First-principles data

| crystal | system | method | remark | first VDE of the corresponding monoanion [eV] |
|---|---|---|---|---|
| gaseous AlMe2(iPr-amd) | name: (N,N'-diisopropylacetamidinato)dimethylaluminium | PBE0-D3(BJ)//ωB97X-D3(BJ) | not checked against measurements; the ion is at best metastable | 0.54 |
| gaseous Pt(OH)(dmap) | name: (1-dimethylamino-2-propoxo)(hydroxo)platinum | B2GP-PLYP-D3(BJ)//ωB97X-D3(BJ) | not checked against measurements; lacks the spin-orbit correction | 2.00 |
| gaseous PdF(acac) | name: (acetylacetonato)fluoropalladium | B2GP-PLYP-D3(BJ)//ωB97X-D3(BJ) | not checked against measurements; spin-contaminated | 3.29 |
| gaseous CoCp(CO)(CNMe) | name: carbonyl(cyclopentadienyl)(methyl isocyanide)cobalt | r²SCAN-D4//ωB97X-D3(BJ) | not checked against measurements | 1.16 |
| gaseous PtHMe(cod) | name: (1,5-cyclooctadiene)hydrido(methyl)platinum | ωB97M-V//ωB97X-D3(BJ) | not checked against measurements; the ion is at best metastable | 0.20 |